Calculated properties

Calculations on the reaction Hf(NEtMe)4 → Hf(NEtMe)3* + NEtMe* (Hf(NEtMe)4 = tetrakis(ethylmethylamido)hafnium) on W(110) surface covered by half a monolayer of oxygen on triply coordinated sites in a (2×1) pattern (at a gas pressure of 10 Pa, in a 1.13 nm² simulation cell) with transition-state theory on optB88-vdW//r2SCAN+rVV10 (remark: r2SCAN+rVV10 missed its lab check on sticking probabilities; crowded by its periodic images) yield an Arrhenius parameter Ea for the rate constant from the adsorbed state at 250 °C of 0.09 eV, a log k (base 10, k in s⁻¹) for the surface reaction from the adsorbed state at 250 °C of 12.0, a log10 kr (reverse reaction, kr in s⁻¹) at 250 °C of 3.8 and a log10 of the forward turnover frequency in s⁻¹ at 250 °C, neglecting the reverse reaction of 4.1.
With harmonic transition-state theory on rev-vdW-DF2, we obtain for *CH2C → *CHC + *H on the N/Ti-terminated TiN(100) facet (remark: this method missed its lab check on barriers) a log10 of the forward rate constant in s⁻¹ at 200 °C of -2.0, a log10 of the forward rate constant in s⁻¹ at 300 °C of 0.9, a log10 of the forward rate constant in s⁻¹ at 400 °C of 2.8 and a log10 of the reverse rate coefficient in s⁻¹ per surface site at 300 °C, for unit coverages of the reacting species of 6.7.
With r2SCAN+rVV10, we obtain for the reaction MoCl5 → MoCl4* + Cl* at a full inhibitor layer of acetic acid (bound by AcOH + OH* → C2H3O2* + H2O; 3.8 per nm²), less one molecule per cell, on model Ru native oxide: disordered RuO2 overlayer on Ru(0001), 3.8 OH per nm² (cell footprint 1.57 nm²) (remark: one patch of a glass that a learned potential made; the reference layer relaxed to a lower form) an interatomic distance between the reacting molybdenum and chlorine atoms at the transition state of 3.37 Å and an interatomic distance between the reacting chlorine and ruthenium atoms at the transition state of 2.29 Å.
Calculations on Mo at the Σ13 symmetric tilt grain boundary of hcp Ru with boundary plane (31-40) and tilt axis [0001] (replacing Ru at the most compressed boundary site, coverage of one solute atom per 0.83 nm²) with DFT-r2SCAN (remark: this method missed its lab check) yield an E_seg relative to a substitutional site in bulk Ru (negative if bound) of -0.15 eV.
Calculations on a Zn atom (bonded to 4 O; 2.63 Å from the defect) at an O vacancy (charge 0; the missing O was bonded to 2 In and 2 Zn; nearest metals In at 1.7 Å, Zn at 2.3 Å, In at 2.5 Å, Zn at 2.6 Å and Zn at 3.1 Å) in amorphous InZnO_x (In/Zn = 1/3) with HSE06 on r2SCAN geometries (remark: such values missed their lab check; a learned potential made the glass; it may ionize in a larger cell; includes a lasting rearrangement of the glass) yield a ⁶⁷Zn quadrupole coupling constant (C_Q) of -27.3 MHz.
With CCSD(T)//ωB97X-D3(BJ), we obtain for the gas-phase dissociative ionization e⁻ + As(SiMe3)Cl2 → As(SiMe3)Cl⁺ (rearranged) + Cl + 2 e⁻ (remark: not checked against measurements) a thermochemical reaction threshold ΔE(0 K) of 11.01 eV.
Calculations on a C atom (bonded to 3 H and Al, and to Ti of the surface; one of 3 alike) of intact adsorbed AlMe3 on bare, unpassivated (001) surface of the C54 polymorph of TiSi2 (θ = 0.64 nm⁻²) with r2SCAN ΔSCF on r2SCAN+rVV10 geometries (remark: its lab check passed, but had no case like this; the thin slab distorts; the surface is metastable, as it has a lower form; a bond of the surface opens) yield a C 1s BE (vs. EF, one-point calibration to experiment) of 284.10 eV.
Calculations on the reaction SiH4* + Br* → SiH3* + HBr* on Mo(111) with RPBE//rev-vdW-DF2 (remark: not checked against measurements) yield a reaction energy relative to isolated adsorbed species, without coadsorbate interactions of 0.68 eV.
With ωB97M-V//ωB97X-D3(BJ), we obtain for the gas-phase dissociation CrO2H(OiPr)⁺ (rearranged) → CrO2H + OiPr⁺ (rearranged) (remark: not checked against measurements; the double hybrid and the other functionals disagree) a dissociation energy D_0 of 1.80 eV.
Calculations on the aqueous equilibrium [In(H2O)6]³⁺ + C2H4O7P2⁴⁻ ⇌ [In(C2H5O7P2)(OH)(H2O)3]⁻ + 2 H2O (ligand, in any protonation state: 1-hydroxyethane-1,1-diphosphonate) with ωB97M-V/SMD//B3LYP-D4 with no outer waters (remark: this method missed its lab check; the method's mean absolute error on like measurements is 8.1 log units) yield a log10 K_assoc at T = 25 °C of 47.3 and a ΔrG° at 25 °C of -270.2 kJ mol⁻¹.
Calculations on the etch step (*Si)2(*SiH)SiBr + H2O(g) → (*Si)2SiBr(OH) + *SiH2 (H2O breaking the Si-Si dimer bond) on Si(100)(2×1) with two H atoms per dimer (one on each Si) (computational cell spanning 1.18 nm² in the surface plane) with HSE06-D3(BJ)//r2SCAN+rVV10 with a ωB97M-V cluster correction (remark: r2SCAN+rVV10 missed its lab check on barriers) yield a ΔE‡ relative to the adsorbed reactants of 1.52 eV, an ETS (relative to separated reactants) of 1.27 eV, an Ea (reverse) of 2.17 eV and an overall activation energy (maximum energy increase from any state to any subsequent state) of 1.52 eV.
With RPBE//rev-vdW-DF2, we obtain for the reaction of adsorbed RhCl(CO)2 with adsorbed B to give adsorbed Rh(CO)2 and adsorbed BCl on Rh(111) pre-covered with 23.8 B atoms per nm² (1.01 nm² of surface per periodic cell) (remark: the layer has a lower arrangement that the search missed; the barrier may be too high, as the path starts above the reactants' lowest state; the surface itself rearranges; the layer rearranges into a lower form than its reference) a difference in gas-referenced transition-state energy between the covered and clean surfaces (covered − clean) of 0.56 eV.